Relaxed structures from a DFT study of interstitial N at the 90° Shockley partial in C (Fd-3m)

They can include metastable forms and reference structures, such as a clean host or a free molecule. Learned potentials proposed many of the starting structures, and made any amorphous part.

The defect in the dipole's cell (C576N, charge -1), relaxed in r2SCAN:
577
Lattice="12.3639 -12.4029 0.0097 13.8274 12.4029 -0.0127 0 0 10.0687" pbc="T T T"
C 12.943 -10.57 0.018
C 14.348 -10.036 0.018
C 9.928 -8.533 0.013
C 14.284 -8.491 0.013
C 11.372 -7.994 0.011
C 15.705 -7.957 0.009
C 11.343 -6.442 0.008
C 15.691 -6.431 0.008
C 12.801 -5.924 0.009
C 17.131 -5.924 0.003
C 12.82 -4.379 0.008
C 17.15 -4.404 0.009
C 5.398 -3.851 0.002
C 14.286 -3.869 0.007
C 18.597 -3.92 0.021
C 9.894 -3.849 0.004
C 18.641 -2.391 0.03
C 22.848 -2.446 0.007
C 9.957 -2.293 0.008
C 14.354 -2.326 0.006
C 2.364 -1.813 0.016
C 11.474 -1.792 0.007
C 15.824 -1.826 0
C 2.203 -0.246 0.033
C 11.623 -0.246 0.018
C 0.72 0.263 0.018
C 4.983 0.317 0.046
C 13.106 0.26 0.005
C 22.484 1.746 0.01
C 13.234 1.808 0.008
C 17.568 1.781 0.017
C 4.837 1.894 0.007
C 8.993 1.929 0.018
C 14.709 2.319 0.006
C 19.02 2.317 0.024
C 23.878 2.318 0.023
C 10.423 2.376 0.007
C 10.479 3.901 0.006
C 14.791 3.866 0.005
C 19.191 3.855 0.027
C 20.736 4.312 -0.004
C 11.923 4.395 0.004
C 16.269 4.38 0.006
C 7.638 5.948 0
C 11.95 5.925 0.004
C 16.301 5.933 0.003
C 9.08 6.434 0.014
C 13.394 6.442 0.002
C 17.773 6.457 0.004
C 9.081 7.939 0.029
C 13.383 7.981 0
C 17.76 8.015 -0.002
C 10.512 8.448 0.004
C 14.82 8.508 -0.001
C 14.762 10.053 -0.001
C 11.874 10.53 -0.005
C 20.094 -1.954 0.129
C 8.772 0.446 0.174
C 20.444 -0.495 0.424
C 7.272 0.457 0.843
C 21.919 -0.466 1.098
C 6.945 1.944 1.139
C 7.659 -3.821 1.232
C 7.673 -2.237 1.202
C 9.261 -1.744 1.249
C 18.096 -0.31 1.226
C 15.28 0.246 1.245
C 21.548 2.215 1.23
C 8.323 2.475 1.249
C 21.487 3.801 1.247
C 5.483 4.462 1.232
C 10.789 -10.591 1.278
C 12.201 -10.053 1.281
C 12.118 -8.506 1.272
C 16.428 -8.467 1.262
C 9.148 -8.036 1.263
C 13.551 -7.979 1.27
C 9.126 -6.46 1.261
C 13.528 -6.438 1.268
C 17.843 -6.435 1.256
C 19.285 -5.953 1.268
C 6.171 -5.947 1.266
C 10.602 -5.931 1.266
C 14.973 -5.921 1.267
C 19.294 -4.454 1.28
C 6.167 -4.353 1.257
C 10.616 -4.37 1.266
C 14.994 -4.386 1.266
C 20.727 -3.976 1.321
C 12.102 -3.862 1.267
C 16.446 -3.887 1.265
C 3.131 -2.319 1.275
C 12.169 -2.315 1.268
C 16.507 -2.349 1.262
C 22.133 -1.962 1.266
C 17.958 -1.871 1.268
C 4.592 -1.762 1.283
C 13.659 -1.807 1.264
C 13.789 -0.262 1.258
C 4.441 -0.199 1.343
C 9.512 -0.193 1.312
C 24.764 0.238 1.255
C 2.899 0.293 1.305
C 10.967 0.28 1.284
C 19.857 1.701 1.262
C 11.091 1.831 1.27
C 15.403 1.793 1.269
C 2.722 1.857 1.27
C 12.549 2.329 1.268
C 16.896 2.291 1.275
C 4.106 2.405 1.26
C 12.622 3.872 1.265
C 16.991 3.853 1.268
C 8.343 3.961 1.259
C 9.779 4.425 1.264
C 14.085 4.384 1.263
C 18.493 4.371 1.28
C 9.797 5.935 1.271
C 14.115 5.929 1.262
C 18.513 5.938 1.27
C 11.235 6.437 1.266
C 15.574 6.449 1.261
C 11.228 7.959 1.266
C 15.561 7.999 1.259
C 12.652 8.489 1.261
C 17.017 8.533 1.259
C 12.6 10.028 1.256
C 14.01 10.566 1.257
C 13.869 12.135 1.259
C 20.73 -2.486 1.359
C 19.555 0.161 1.428
C 7.369 -0.161 2.316
C 7.019 -1.702 2.45
C 22.498 0.19 2.443
C 6.207 2.472 2.436
C 12.944 -10.567 2.534
C 14.349 -10.033 2.536
C 9.906 -8.534 2.523
C 14.284 -8.491 2.529
C 11.363 -7.998 2.526
C 15.705 -7.964 2.525
C 6.913 -6.473 2.522
C 11.339 -6.445 2.525
C 15.69 -6.437 2.524
C 8.388 -5.933 2.517
C 12.799 -5.926 2.525
C 17.125 -5.932 2.519
C 12.819 -4.381 2.525
C 17.14 -4.421 2.525
C 8.393 -4.346 2.509
C 18.579 -3.954 2.53
C 14.286 -3.87 2.524
C 5.431 -3.821 2.522
C 9.889 -3.841 2.525
C 18.599 -2.467 2.539
C 22.833 -2.412 2.532
C 9.941 -2.282 2.53
C 14.353 -2.328 2.521
C 5.392 -2.222 2.514
C 2.355 -1.814 2.529
C 11.468 -1.788 2.532
C 15.818 -1.828 2.518
C 15.941 -0.28 2.503
C 24.048 -0.296 2.485
C 2.197 -0.245 2.539
C 11.616 -0.245 2.547
C 17.402 0.195 2.472
C 0.724 0.264 2.524
C 13.11 0.261 2.532
C 17.628 1.745 2.531
C 13.236 1.807 2.528
C 22.332 1.753 2.489
C 4.813 1.944 2.526
C 8.96 1.877 2.517
C 14.715 2.315 2.525
C 23.806 2.315 2.506
C 10.406 2.352 2.525
C 19.246 3.817 2.541
C 10.469 3.89 2.523
C 14.796 3.864 2.522
C 6.202 3.969 2.473
C 20.748 4.337 2.516
C 11.919 4.389 2.522
C 16.281 4.376 2.522
C 7.63 4.456 2.511
C 11.947 5.922 2.522
C 16.307 5.935 2.52
C 7.638 5.956 2.523
C 9.081 6.436 2.535
C 13.392 6.441 2.52
C 17.785 6.461 2.521
C 13.38 7.981 2.518
C 17.773 8.032 2.516
C 10.503 8.463 2.53
C 14.817 8.508 2.516
C 14.757 10.052 2.514
C 11.857 10.543 2.51
C 8.819 0.315 2.553
C 19.23 2.235 2.551
C 9.081 7.939 2.551
C 19.982 -1.939 2.65
C 5.034 0.446 2.698
C 19.651 -0.446 2.944
C 6.521 0.453 3.376
C 18.146 -0.436 3.614
C 21.952 -0.317 3.745
C 6.849 1.934 3.671
C 10.748 -10.591 3.78
C 12.182 -10.054 3.785
C 12.11 -8.507 3.785
C 16.427 -8.46 3.788
C 9.157 -8.016 3.783
C 13.547 -7.982 3.786
C 9.134 -6.45 3.779
C 13.526 -6.44 3.785
C 17.845 -6.433 3.776
C 6.173 -5.946 3.783
C 10.605 -5.926 3.782
C 14.971 -5.924 3.783
C 19.285 -5.944 3.79
C 6.167 -4.355 3.777
C 10.619 -4.369 3.782
C 14.991 -4.392 3.783
C 19.293 -4.439 3.8
C 20.727 -3.953 3.824
C 12.104 -3.861 3.783
C 16.438 -3.897 3.782
C 7.656 -3.821 3.768
C 16.492 -2.371 3.782
C 3.121 -2.327 3.78
C 12.173 -2.316 3.784
C 7.665 -2.234 3.751
C 17.927 -1.92 3.771
C 22.096 -1.893 3.783
C 4.56 -1.762 3.778
C 13.663 -1.807 3.781
C 9.222 -1.744 3.809
C 13.797 -0.262 3.783
C 4.292 -0.191 3.84
C 15.283 0.245 3.77
C 24.742 0.243 3.753
C 2.85 0.288 3.806
C 10.917 0.286 3.818
C 11.08 1.831 3.788
C 15.42 1.791 3.778
C 2.72 1.861 3.786
C 12.544 2.327 3.781
C 16.942 2.291 3.775
C 21.581 2.288 3.788
C 4.107 2.422 3.786
C 8.288 2.394 3.759
C 17.008 3.847 3.777
C 21.518 3.841 3.777
C 8.325 3.924 3.768
C 12.621 3.871 3.779
C 18.512 4.349 3.787
C 9.77 4.407 3.78
C 14.084 4.383 3.777
C 5.486 4.459 3.753
C 9.791 5.926 3.787
C 14.114 5.928 3.776
C 18.521 5.93 3.778
C 11.232 6.432 3.78
C 15.574 6.448 3.774
C 11.224 7.957 3.78
C 15.56 7.997 3.772
C 12.649 8.492 3.775
C 17.013 8.53 3.771
C 12.596 10.035 3.77
C 14.009 10.569 3.77
C 13.867 12.138 3.761
C 20.719 -2.443 3.859
C 9.366 -0.197 3.858
C 20.121 1.725 3.858
C 20.498 0.184 3.997
C 6.43 -0.179 4.83
C 12.942 -10.567 5.044
C 14.348 -10.035 5.047
C 9.914 -8.528 5.044
C 14.284 -8.49 5.045
C 11.366 -7.994 5.044
C 15.705 -7.957 5.043
C 6.914 -6.47 5.045
C 11.341 -6.442 5.042
C 15.691 -6.43 5.042
C 8.391 -5.934 5.037
C 12.8 -5.924 5.043
C 17.131 -5.922 5.037
C 8.398 -4.355 5.027
C 12.82 -4.379 5.043
C 17.149 -4.402 5.044
C 14.286 -3.869 5.042
C 5.399 -3.85 5.036
C 9.895 -3.847 5.039
C 22.83 -2.421 5.037
C 5.344 -2.293 5.027
C 9.957 -2.292 5.042
C 14.355 -2.326 5.04
C 2.364 -1.811 5.048
C 11.475 -1.792 5.041
C 15.827 -1.828 5.035
C 6.797 -1.727 4.962
C 15.991 -0.285 5.005
C 24.098 -0.289 5.014
C 17.546 0.202 4.97
C 22.648 0.19 4.984
C 0.72 0.265 5.047
C 13.108 0.26 5.037
C 17.668 1.748 5.011
C 13.234 1.807 5.035
C 22.374 1.761 5.045
C 4.838 1.894 5.041
C 14.712 2.316 5.028
C 23.822 2.326 5.034
C 10.421 2.376 5.041
C 6.209 2.452 4.968
C 19.25 3.82 5.049
C 10.478 3.901 5.04
C 14.794 3.865 5.031
C 6.198 3.959 5.002
C 20.75 4.343 5.039
C 7.629 4.447 5.025
C 11.922 4.395 5.037
C 16.277 4.377 5.028
C 11.949 5.925 5.037
C 16.304 5.932 5.03
C 7.637 5.95 5.034
C 9.078 6.438 5.047
C 13.393 6.443 5.034
C 17.777 6.457 5.03
C 13.382 7.983 5.032
C 17.762 8.016 5.027
C 10.503 8.462 5.034
C 14.819 8.509 5.031
C 14.76 10.054 5.031
C 11.86 10.542 5.025
C 18.596 -3.916 5.057
C 18.634 -2.384 5.068
C 2.203 -0.245 5.065
C 11.624 -0.246 5.051
C 4.984 0.317 5.08
C 8.992 1.929 5.053
C 19.239 2.234 5.084
C 9.076 7.947 5.061
C 20.079 -1.921 5.161
C 8.772 0.446 5.209
C 20.409 -0.433 5.467
C 7.272 0.457 5.877
C 21.918 -0.445 6.136
C 7.673 -2.237 6.237
C 6.945 1.945 6.174
C 10.794 -10.588 6.289
C 12.203 -10.052 6.294
C 12.119 -8.504 6.3
C 16.428 -8.466 6.296
C 9.152 -8.032 6.305
C 13.551 -7.979 6.302
C 9.129 -6.457 6.299
C 13.529 -6.437 6.301
C 17.843 -6.434 6.291
C 19.284 -5.951 6.302
C 6.171 -5.944 6.301
C 10.603 -5.929 6.302
C 14.973 -5.92 6.301
C 19.292 -4.451 6.314
C 6.167 -4.352 6.293
C 10.617 -4.369 6.301
C 14.994 -4.386 6.301
C 20.725 -3.967 6.349
C 12.103 -3.861 6.302
C 16.446 -3.886 6.301
C 7.66 -3.82 6.268
C 3.131 -2.319 6.307
C 12.17 -2.314 6.303
C 16.506 -2.348 6.3
C 17.957 -1.869 6.312
C 22.125 -1.947 6.301
C 4.592 -1.761 6.316
C 13.66 -1.806 6.298
C 9.261 -1.744 6.284
C 13.792 -0.262 6.291
C 18.101 -0.307 6.281
C 9.512 -0.193 6.346
C 15.286 0.247 6.274
C 24.766 0.24 6.276
C 2.899 0.294 6.337
C 10.968 0.28 6.317
C 11.091 1.831 6.303
C 15.405 1.794 6.272
C 2.722 1.857 6.301
C 21.566 2.226 6.327
C 12.55 2.329 6.297
C 16.896 2.294 6.264
C 4.106 2.406 6.293
C 8.323 2.475 6.284
C 21.495 3.807 6.299
C 12.623 3.872 6.295
C 16.99 3.857 6.278
C 8.343 3.961 6.293
C 9.779 4.425 6.297
C 14.085 4.384 6.291
C 18.491 4.381 6.287
C 5.483 4.463 6.266
C 9.797 5.935 6.302
C 14.115 5.929 6.291
C 18.512 5.943 6.283
C 11.234 6.437 6.295
C 15.574 6.449 6.289
C 11.227 7.96 6.294
C 15.561 8 6.29
C 12.651 8.49 6.29
C 17.017 8.533 6.289
C 12.6 10.029 6.284
C 14.01 10.566 6.286
C 13.869 12.136 6.284
C 20.724 -2.472 6.39
C 4.441 -0.199 6.377
C 19.86 1.709 6.446
C 19.553 0.17 6.545
C 7.369 -0.161 7.351
C 8.392 -4.348 7.545
C 5.391 -2.222 7.548
C 7.019 -1.702 7.485
C 15.943 -0.274 7.54
C 24.07 -0.306 7.51
C 17.4 0.212 7.512
C 22.556 0.177 7.48
C 17.541 1.793 7.524
C 22.467 1.757 7.52
C 14.713 2.318 7.546
C 23.876 2.313 7.516
C 6.206 2.472 7.47
C 14.793 3.867 7.548
C 19.178 3.868 7.549
C 6.202 3.969 7.507
C 16.272 4.381 7.546
C 7.63 4.456 7.544
C 16.303 5.937 7.547
C 17.78 6.464 7.548
C 13.381 7.98 7.549
C 17.771 8.032 7.546
C 14.818 8.506 7.548
C 14.758 10.051 7.546
C 11.869 10.535 7.539
C 12.946 -10.569 7.561
C 14.35 -10.034 7.566
C 9.927 -8.535 7.554
C 14.284 -8.492 7.562
C 11.372 -7.995 7.559
C 15.705 -7.965 7.559
C 6.909 -6.483 7.562
C 11.344 -6.443 7.559
C 15.689 -6.438 7.559
C 8.387 -5.937 7.555
C 12.802 -5.924 7.56
C 17.124 -5.934 7.554
C 12.821 -4.379 7.559
C 17.139 -4.423 7.56
C 18.576 -3.957 7.567
C 14.286 -3.869 7.559
C 5.43 -3.821 7.556
C 9.889 -3.842 7.56
C 18.598 -2.472 7.579
C 22.847 -2.429 7.559
C 9.941 -2.282 7.564
C 14.353 -2.327 7.557
C 2.356 -1.815 7.561
C 11.468 -1.788 7.566
C 15.818 -1.825 7.554
C 2.197 -0.246 7.571
C 11.617 -0.245 7.58
C 0.725 0.263 7.554
C 8.819 0.315 7.588
C 13.11 0.262 7.564
C 13.237 1.808 7.555
C 4.812 1.943 7.56
C 8.961 1.878 7.551
C 18.998 2.346 7.575
C 10.408 2.353 7.559
C 10.47 3.891 7.556
C 20.738 4.314 7.556
C 11.92 4.389 7.554
C 11.947 5.922 7.553
C 7.638 5.956 7.556
C 9.081 6.435 7.566
C 13.393 6.44 7.551
C 9.083 7.938 7.58
C 10.509 8.455 7.555
C 19.985 -1.96 7.685
C 5.032 0.446 7.732
C 19.689 -0.483 7.993
C 6.521 0.453 8.41
C 18.16 -0.418 8.662
C 6.849 1.933 8.705
C 10.788 -10.597 8.814
C 12.199 -10.057 8.821
C 12.117 -8.508 8.82
C 16.426 -8.462 8.823
C 9.162 -8.028 8.817
C 13.55 -7.981 8.821
C 9.135 -6.458 8.813
C 13.528 -6.439 8.819
C 17.845 -6.435 8.81
C 6.168 -5.949 8.817
C 10.606 -5.928 8.817
C 14.971 -5.924 8.818
C 19.285 -5.947 8.824
C 6.165 -4.357 8.812
C 10.619 -4.37 8.816
C 14.991 -4.392 8.818
C 19.295 -4.445 8.834
C 12.104 -3.861 8.817
C 16.438 -3.896 8.817
C 7.654 -3.822 8.802
C 16.493 -2.368 8.818
C 3.121 -2.328 8.815
C 12.173 -2.316 8.819
C 7.665 -2.235 8.785
C 17.928 -1.914 8.808
C 22.139 -1.942 8.816
C 4.559 -1.763 8.812
C 13.662 -1.806 8.816
C 9.222 -1.745 8.843
C 22.043 -0.414 8.778
C 13.794 -0.26 8.817
C 15.275 0.249 8.804
C 24.762 0.236 8.789
C 2.848 0.287 8.84
C 20.666 1.416 8.767
C 11.082 1.831 8.822
C 15.397 1.8 8.812
C 2.717 1.86 8.82
N 19.441 1.882 8.824
C 21.8 2.232 8.811
C 12.548 2.328 8.815
C 16.874 2.31 8.809
C 4.106 2.421 8.821
C 8.288 2.394 8.793
C 21.529 3.793 8.81
C 8.326 3.924 8.802
C 12.622 3.872 8.813
C 16.977 3.865 8.812
C 9.771 4.407 8.814
C 14.084 4.383 8.811
C 18.474 4.389 8.819
C 5.485 4.458 8.787
C 9.792 5.925 8.82
C 14.114 5.927 8.81
C 18.506 5.944 8.813
C 11.234 6.429 8.813
C 15.573 6.447 8.809
C 11.229 7.951 8.812
C 15.559 7.996 8.807
C 12.653 8.487 8.808
C 17.012 8.528 8.806
C 12.604 10.027 8.804
C 14.015 10.565 8.804
C 13.875 12.134 8.795
C 20.733 -3.965 8.857
C 20.737 -2.468 8.89
C 4.291 -0.192 8.874
C 9.366 -0.197 8.892
C 10.918 0.287 8.853
C 20.67 0.048 9.004
C 6.429 -0.179 9.864
C 6.796 -1.727 9.996
C 15.983 -0.281 10.04
C 17.523 0.213 10.008
C 22.692 0.16 10.025
C 6.208 2.451 10.002
C 6.198 3.958 10.036
C 6.909 -6.483 10.072
C 8.388 -5.942 10.068
C 8.396 -4.359 10.06
C 5.343 -2.294 10.061
C 24.121 -0.303 10.058
C 7.629 4.445 10.059
